First-principles data

Na2TlBiI6 (R3)
functional: DD-r2SCANH
calculated energy band gap: 3.51 eV

Al2Cu (C2/m)
functional: AM05
DOS within ~0.2 eV of EF: 0.305 states/eV per atom

Mg5ZnO6 (P4/mmm), +1% biaxial strain in the (001) plane
functional: rigid-ion Morse (force field)
elastic strain energy: 1.843 meV atom⁻¹
average in-plane stress (tensile positive): 3.044 GPa

Ti2WNi (P4/mmm)
functional: PBEsol
electron-phonon resistivity at 300 K: 24.5 μΩ cm

ScAu4 (I4/m), +1.6% uniaxial strain along [110]
functional: r2SCAN
softest optical mode frequency at q = 0 (negative if unstable): 69.63 cm-1

Rb2Ag2SeTe (P-6m2), -2% (10-10) biaxial strain
functional: ωB97X
cell volume per atom: 32.0 Å3/atom

B4As3P (Cm)
functional: HSE06
mean As–neighbor distance (4 nearest neighbors): 2.055 angstrom
mean P–neighbor distance (4 nearest neighbors): 1.993 angstrom

YFI2 (P63/mmc), (11-20) plane strained biaxially by +3%, remaining dimensions unchanged
functional: DD-RSH-CAM
calculated energy band gap: 4.67 eV

Na2AuPO4 (I-42m)
functional: MACE-MPA-0 (machine-learned potential)
cell volume per atom: 14.2 Å3/atom

MoPt2 (Immm), +1.6% (100) biaxial strain
functional: HSE06
remark: without LO-TO splitting
maximum zone-center phonon frequency (no LO-TO splitting): 172 cm-1

BaMgGa3 (I-4m2)
functional: HISS
calculated energy band gap: 0.00 eV

AgAuAl2S4 (I-4)
functional: PBEsol
cell volume per atom: 20.5 Å3/atom

CsKNaSb (P-3m1), ε = -4.5% along [11-20], all other strain components zero
functional: HSE06
softest optical mode frequency at q = 0 (negative if unstable): 34.99 cm-1

TiCd2 (P6/mmm)
functional: rSCAN
cell volume per atom: 19.7 Å3/atom

WFe3Si2 (P4/mmm)
functional: SCAN
DOS within ~0.4 eV of EF: 0.453 states/eV per atom

Ba3PbSbSe2Br (Immm)
functional: LDA
calculated energy band gap: 0.00 eV